DFT results

When CdZnO$_{2}$ [Cm, no. 8] (started as Cm (form 2)) is calculated with DFT-PBEsol, the energy relative to the Cm (form 1) structure is -5.70 meV/atom. When KNaFeF$_{4}$ [Amm2, no. 38] (on the lattice of KNaMnF4) is calculated with PBEsol+U, the magnetic moment is 0.00 μB/atom. We ran PBE0 on TaNbP$_{2}$ [Pc, no. 7] (-2% biaxial strain in the (001) plane) and found that its calculated band gap is 0.00 eV. We ran PBE+U on Cs$_{2}$K$_{4}$Mn$_{2}$O$_{5}$ [P4$_{2}$/mnm, no. 136] and found that its formation energy is -1.53 eV/atom. When Cu$_{2}$C [Pnnm, no. 58] is calculated with DFT-PBEsol, the volume is 10.5 Å³/atom. We ran HSE06@PBE on Mo2SSe2Te [P21/m] (+1.2% biaxial strain in the (001) plane) and found that its calculated band gap is 1.24 eV. When Ti$_{3}$HfCAs$_{3}$ [R3m, no. 160] is calculated with PET-MAD-S 1.6 (machine-learned potential) (remark: without LO-TO splitting), the highest zone-center phonon is 488 cm-1. We ran DFT-PBE on Zn4Se3Te [P3m1] and found that its electron effective mass is 0.10 m_e.